AcCuOS in P4/nmm was studied in r2SCAN meta-GGA, where its m*_DOS (electrons) equals 0.56 mₑ, its N_c at 300 K equals 1e+19 per cm³, its energy separation between the two lowest conduction bands equals 0.11 eV, its hole mass equals 1.3 mₑ, its density-of-states mass m_d* for holes equals 2.8 mₑ and its valence-band effective DOS at 300 K equals 1.2e+20 per cm³.